DFT results

SCAN+rVV10 predicts that intermetallic MgYIr4 in F-43m has a near-Fermi-level density of states (DOS, window half-width ≈ 0.2 eV) of 0.893 states/eV per atom.